Simulation summary

NbHfLaO6 (space group P312) was studied in HSE06, where its ΔE_f equals -3.43 eV per atom.
NbRu3O8 (space group C2/m) (at 5 GPa) was studied in LDA, where its DOS within ~0.4 eV of E_F equals 0.699 states/eV per atom.
Within AM05, Cu4Zr3SiGe (space group P-6) (remark: doubtful: it includes the strain energy of another functional's geometry) is found to have a ΔE_f of -0.57 eV per atom.
CmPt2 (space group Fd-3m) (+1% uniaxial strain along [111], other dimensions held) was studied in HSE06, where its DOS within ~0.2 eV of E_F equals 0.317 states/eV per atom, its spin polarization near E_F equals 27.57 % and its max. atomic spin moment m_s equals 6.938 μB.
Within HSE06, ULi2S3 (space group C2/m) is found to have a calculated VBM–CBM gap of 0.00 eV.
Ag3Mg4 (space group I4/mmm) was studied in TPSS (remark: doubtful: it includes the strain energy of another functional's geometry), where its ΔE_f equals -0.19 eV per atom.
Within r²SCAN, NbTaSr2N2O4 (space group P4bm) is found to have a calculated VBM–CBM gap of 1.60 eV.
IrMo3Ta4 (space group Pmmm) ((001) plane strained biaxially by +2.4%, remaining dimensions unchanged) was studied in PET-MAD-S 1.6 (machine-learned potential), where its E_strained − E_unstrained equals 25.64 meV per atom and its mean biaxial stress (tension positive) equals 9.876 GPa.
Within LAK, CuPd2Hf (space group P4/mmm) is found to have a ΔE_f of -0.40 eV per atom.
Within PET-MAD-S 1.6+D3(BJ) (machine-learned potential), Sn3Hf2S2Se8 (space group P3m1) (+1.5% (0001) biaxial strain) is found to have a V/N of 25.7 Å^3/atom.
SnCuF6 (space group P-31c) was studied in SevenNet-l3i5 (machine-learned potential) (remark: without LO-TO splitting), where its top zone-centre optical mode equals 524 1/cm.
VB2 (space group R-3m) (on the lattice of CrB2) was studied in optB88-vdW, where its DOS within ~0.2 eV of E_F equals 0.172 states/eV per atom.
HgSn3Pb2Te6 (space group C2/m) was studied in PBEsol, where its DOS within ~0.4 eV of E_F equals 0.311 states/eV per atom.
Kr (space group P63/mmc) was studied in PET-OMat-S+D3(BJ) (machine-learned potential), where its V/N equals 51.8 Å^3/atom.
Within HSE06+D3, Hf2PtSe3Te3 (space group Cm) (-0.8% uniaxial strain along [100]) is found to have a maximum first-shell bond length around platinum of 2.705 angstrom and a mean transverse strain ε_trans of 0.137 %.
In3GaSe3S (space group Cm) (-1% biaxial strain in the (100) plane) was studied in LDA, where its calculated min. direct gap equals 0.741 eV.